compound  symmetry  case  functional  remark  EA [eV]  measured
Si2GeSn(010)  Fmm2, no. 42  hydrogen-terminated film, 14.5 Å thick  PBEsol  -  3.96  -
CsKC2(010)  Pnma, no. 62  11.7-Å-thick slab  rev-vdW-DF2  -  1.31  -
ZrSSe  P2/m, no. 10  free-standing 2D crystal, 3-layer  vdW-DF3-opt2  -  5.57  -
BeP2(001)  P41212, no. 92  17.0-Å-thick slab  HSE06  -  3.82  -
Ga4TeSeS2  Pm, no. 6  free-standing 2D crystal, 2-layer  LDA  doubtful  4.15  -
PbTe(11-20)  P63/mmc, no. 194  11.2-Å-thick slab  HSE06  -  4.26  PbTe (cubic, Fm-3m): electron affinity = 4.6 eV (298 K)
InGaSe2  C2/m  sheet, 1 layer  r2SCAN+D4  -  3.98  -
Li2HfCl6  -  free-standing 2D crystal  LDA  -  4.21  -
Pb3SSe2(11-20)  P-3m1, no. 164  8.5-Å-thick slab  LAK  -  3.17  -
Ga2Al3As3Sb2(010)  Imm2, no. 44  8.3-Å-thick slab  PBEsol  -  4.18  -
MgGa2GeN4(100)  I-42m, no. 121  9.2-Å-thick slab  PBEsol+D3  -  5.59  -
WMo3Se4Te4  Cm  sheet, 2 layers  HSE06+D3  doubtful  4.62  -
MgIn2Po4  I-42m  (101) surface, 11.4 Å film  HISS  -  4.23  -
Ba2MgS2I2(100)  I4/mmm, no. 139  12.4-Å-thick slab  r2SCAN  -  2.19  -
CuIrS2(001)  C2/m, no. 12  12.2-Å-thick slab  optB86b-vdW  -  4.83  -
Cs2AuH5  I4mm  (100) surface, 6.2 Å film  PBEsol  -  1.29  -